{"compound": "trigonal Ca2TeCl2", "space_group": "No. 164", "method": "rev-vdW-DF2", "electron effective mass [electron masses]": 0.55}